First-principles data

| compound | symmetry | functional | remark | result |
|---|---|---|---|---|
| SrLa₂B₁₈ | P4/mmm | r2SCAN | - | mean Bader basin volume (Sr) 16.6 Å³; mean Bader basin volume (La) 19.8 Å³; mean Bader basin volume (B) 8.9 Å³ |
| CaCuGa₄ | Cmcm | r2SCAN | - | quadrupole coupling size (Cu) 0.783 MHz; highest NQR line (Cu) 0.431 MHz |
| CaCo4Sn6 | I-42m | r2SCAN | - | states at the Fermi level per eV per atom of its element (Ca 3d) 0.13; states at the Fermi level per eV per atom of its element (Co 3d) 0.78; states at the Fermi level per eV per atom of its element (Sn 5s) 0.023; states at the Fermi level per eV per atom of its element (Sn 5p) 0.18 |
| WNi₆Ag | P4/mmm | r2SCAN | - | mean Bader basin volume (W) 13.2 Å³; mean Bader basin volume (Ni) 11.1 Å³; mean Bader basin volume (Ag) 14.7 Å³ |
| K₆TlF₁₂ | R3̄ | r2SCAN | - | field gradient Vzz (K) 1.89 ×10²¹ V/m²; field gradient's asymmetry (K) 0.35; quadrupole coupling size (K) 2.76 MHz; highest NQR line (K) 1.41 MHz; field gradient Vzz (Tl) 12.1 ×10²¹ V/m²; field gradient's asymmetry (Tl) 0.00 |
| WOI2Br2 | C2/m | r2SCAN+rVV10 | - | states at Fermi level with spin-orbit coupling 0.09 per eV per atom |
| La₃Pd₂PtIn₃ | P6̄2m | r2SCAN | - | field gradient Vzz (La) 5.70 ×10²¹ V/m²; field gradient's asymmetry (La) 0.01; quadrupole coupling size (La) 28.4 MHz; highest NQR line (La) 6.09 MHz; field gradient Vzz (Pd) 16.1 ×10²¹ V/m²; field gradient's asymmetry (Pd) 0.00 |
| lithium cuprate (Li₂CuO₂) | Immm | r2SCAN+U | - | Curie Weiss temperature 23 K |
| Li₃Y₂BiSe₆ | C2/m | r2SCAN | - | electron mass (at 5° from [101]) 0.56 m_e; electron mass (along b) 0.67 m_e; electron mass (at 3° from [10−1]) 0.80 m_e |
| LaNdN₂ | R3̄m | r2SCAN | - | distance to the next valence band 0.01 eV |
| Cs₂CuCdBr₆ | I4/mmm | r2SCAN+rVV10 | - | nearest neighbours (Cu–Br) 2.45 Å; nearest neighbours (Cd–Br) 2.59 Å; nearest neighbours (Cs–Br) 3.76 Å |
| Zr2TiAuO | P4/mmm | r2SCAN | - | magnetic moment 0.0 μB/atom |
| Hf₂Ir₅Pt | Pbam | r2SCAN | - | nearest neighbours (Hf–Ir) 2.76 Å; nearest neighbours (Ir–Ir) 2.77 Å; nearest neighbours (Ir–Pt) 2.79 Å |
| DyPaMoO₆ | P4₂nm | r2SCAN shifted to the HSE06 gap | 4f levels left out | calculated onset above band gap 0.06 eV; onset of direct absorption at 10 per μm 1.97 eV; direct absorption at 589 nm 13 per μm; efficiency of an ideal solar cell 0.5 μm thick by direct absorption 18.7 % |
| Nb₄Al₂C | Fd3̄m | r2SCAN | - | reflectance (450 nm) 52 %; reflectance (550 nm) 54 %; reflectance (633 nm) 57 %; reflectance (650 nm) 57 % |
| PrNiGa₂ | Cmmm | r2SCAN | - | unscreened plasma energy of free electrons 4.44 eV; least unscreened plasma energy over polarisations 2.34 eV; lowest plasmon 13.51 eV; plasmonic quality −ε1/ε2 at 633 nm 0.15; sunlight absorbed by an opaque piece 44 %; daylight through a 10 nm film 36 % |
| Fe2Pd3Ag | P4/mmm | r2SCAN | - | bulk modulus 158 GPa |
| ScPdAuGa | F-43m | r2SCAN | - | electrons per atom (filled shells, Ga 4s) 1.3; band centre from the Fermi level (filled shells, Ga 4s) -6.92 eV; electrons per atom (filled shells, Ga 4p) 2.6; band centre from the Fermi level (filled shells, Ga 4p) -3.38 eV |
| Hf7ZrO16 | P1 | r2SCAN | - | electron effective mass 3.20 m_e |
| BiNiIrO₆ | P4₂nm | r2SCAN+U | - | volume 12 Å³/atom |
| RbGaSn | P63/mmc | HSE06 | - | calculated least direct gap 0.42 eV; calculated band gap with spin-orbit coupling 0.25 eV; calculated least direct gap with spin-orbit coupling 0.25 eV |
| ThMgPd₂Ge₂ | P3̄m1 | r2SCAN | - | electrons per atom (filled shells, Th 6d) 2.8; band centre from the Fermi level (filled shells, Th 6d) -2.49 eV; electrons per atom (filled shells, Th 5f) 0.5; band centre from the Fermi level (filled shells, Th 5f) -1.68 eV; electrons per atom (filled shells, Pd 4d) 9.3; band centre from the Fermi level (filled shells, Pd 4d) -3.52 eV |
| Rb3AmO4 | P2/c | r2SCAN | - | formation energy -2.0 eV/atom |
| MgAg₉Ga₂ | P4/mmm | r2SCAN | - | elastic constant (C11) 106 GPa; elastic constant (C12) 90.2 GPa; elastic constant (C13) 88.1 GPa; elastic constant (C33) 104 GPa; elastic constant (C44) 45.2 GPa; elastic constant (C66) 41.4 GPa |
| Rb2CuBr4 | P4/mmm | r2SCAN+U+rVV10 | - | magnetic moment 0.0 μB/atom |
| Sr2CaPd4Bi3 | P-4m2 | r2SCAN+rVV10 | - | wavelength (dip in reflectance) 520 nm; reflectance (dip in reflectance) 38 % |
| lanthanum tantalate (LaTaO₄) | I4₁/a | r2SCAN shifted to the HSE06 gap | - | onset of direct absorption at 1 per μm 6.53 eV; calculated onset above band gap 0.15 eV; onset of direct absorption at 10 per μm 6.63 eV; direct absorption at 589 nm 0.00 per μm; efficiency of an ideal solar cell 0.5 μm thick by direct absorption 0.0 % |
| Ca₂IrAl | R3m | r2SCAN+rVV10 | - | absorption of a small sphere in water (400 to 700 nm) 23 μm²/μm³; absorption of a small sphere in water (700 to 1350 nm) 14 μm²/μm³ |
| Cs₂BeCrSe₄ | Fddd | r2SCAN+SOC | - | magnetic anisotropy constant 0.012 MJ/m³; magnetic anisotropy energy 0.019 meV per magnetic atom; spin magnetisation 0.09 T |
| MnNi6Ir2 | P-1 | r2SCAN | - | site moments (Mn) 3.46 μB; site moments (Ir) 0.31 μB |
| C₁₅H₁₃N₃O₄ | P2₁ | r2SCAN+rVV10 | - | volume 9 Å³/atom |
| Sc2CoAl8 | P4/mmm | r2SCAN | - | nearest neighbours (Co–Al) 2.42 Å; nearest neighbours (Al–Al) 2.59 Å; nearest neighbours (Sc–Al) 2.88 Å |